First-principles data

Fe₂RuIrSr₂Ge₄ [C222, no. 21] by GGA-PBEsol -> E_mix (ref. SrRuFeGe₂ and SrIrFeGe₂, both I-4m2) 1.333 meV/atom, Poisson's ratio (Voigt–Reuss–Hill average) 0.263, aggregate compressional wave velocity VP 4.513 km s⁻¹, transverse sound velocity vt of the polycrystalline aggregate 2.561 km s⁻¹, Debye temperature from elastic constants 323.5 K